Simulation summary

gaseous As(vinyl), name: vinylarsenic
functional: G0W0@ωB97X-D3(BJ)//ωB97X-D3(BJ)
remark: not checked against measurements
binding energy of occupied level 1, counted from the highest, with levels of like energy grouped: 8.4 eV
binding energy of occupied level 2, counted from the highest, with levels of like energy grouped: 8.9 eV
binding energy of occupied level 3, counted from the highest, with levels of like energy grouped: 10.7 eV
binding energy of occupied level 4, counted from the highest, with levels of like energy grouped: 10.7 eV
binding energy of occupied level 5, counted from the highest, with levels of like energy grouped: 11.3 eV
binding energy of occupied level 6, counted from the highest, with levels of like energy grouped: 11.3 eV

oxygen vacancy (V_O) close to the interface between amorphous La2O3 and amorphous HfO2, d = 2.2 Å from interface 2 into a-HfO2, local coordination 4 × Hf
functional: HSE06
remark: one site in one model
net spin magnetic moment in charge state -2: 0.00 Bohr magnetons
smallest Hf-Hf interatomic distance across the vacant site (charge state -2): 3.29 Å

monoclinic HfO2 [P21/c], C on O's site next to Ta on Hf's site, charge 0, spin 1/2, on the O site with 4 Hf at a mean 2.20 Å, about C1 symmetry
functional: HSE06
remark: this charge is never the stable one
total spin population on the C atoms: 0.69 electrons
total spin population on the Hf atoms: 0.11 electrons
total spin population on the O atoms: 0.21 electrons
total spin population on the Ta atoms: -0.01 electrons

rock-salt MgO with 2 Nb for Mg and 6 Li for Mg in 16 formula units, lowest arrangement found, stress-free, space group Fmmm, pseudocubic axes a ≤ b ≤ c
functional: PBEsol on r2SCAN+rVV10 geometries
remark: not checked against measurements
mean Born effective charge Z*aa of Mg: 1.99 e
⟨Z*bb⟩ of Mg: 2.09 e
mean Mg Born charge Z* parallel to the c axis: 2.09 e
mean Born effective charge Z*aa of Li: 1.17 e
⟨Z*bb⟩ of Li: 1.06 e
mean Li Born charge Z* parallel to the c axis: 1.06 e